At the r²SCAN level, Ca8P5Se [I-4] shows a color coordinate L* of 57, an a* of 0.00, a CIELAB yellow-blue coordinate b* of -15 and a C* of 15.
At the r²SCAN level, HfNi2Ir [P4/mmm] shows a color coordinate L* of 81, an a* of 0.00, a CIELAB yellow-blue coordinate b* of -4 and a C* of 4.
At the r²SCAN level, Ti5Si2P2 [Cmce] shows a color coordinate L* of 73, an a* of 3, a CIELAB yellow-blue coordinate b* of 1 and a C* of 3.
At the r²SCAN level, Ni6GaAs [P4/mmm] shows a color coordinate L* of 86, an a* of -1, a CIELAB yellow-blue coordinate b* of 7 and a C* of 7.